{"formula": "slab model of the orthorhombic Pbcn ZrO2 (001) surface (free-standing, 6 cation layers)", "case": "H2O adsorbed on both surfaces at 1 per 28 Å² each, indexed to lattice parameters 5.0, 5.6 and 5.2 Å", "xc": "HSE06 on r2SCAN+rVV10 geometries", "remark": "not checked against measurements; the Pbcn crystal isn't quite a minimum; it may have no barrier to the lower form; only metastable", "energy with respect to the bulk monoclinic (P21/c) phase and isolated H2O at 0 K [meV per cation]": 312.3}